Simulation summary

We ran RPBE ΔSCF on r²SCAN+rVV10 geometries on a surface Ru atom (bonded to 9 Ru, and to Cl of the adsorbate; level with the adsorbate-free surface's top heavy atom; one of 4 alike) beside intact adsorbed MoCl5 on Ru(0001) (clean surface) (at a coverage of 0.99/nm²) (remark: its lab check passed, but had no case like this) and found that its BE(Ru 3d5/2) relative to the Fermi edge with single-line experimental calibration is 279.68 eV and its ΔEB(Ru 3d5/2) relative to the substrate line is -0.31 eV.